First-principles data

Within PBEsol, VZrTiN3 in P3m1 is found to have an average volume per atom of 9.8 Å³/atom.

β-silicon nitride (at 5 GPa) was studied in rSCAN, where its effective mass of electrons equals 0.49 m0. As measured, Si3N4 (amorphous) has an electron mass of 0.5 m_e (film, approximate value).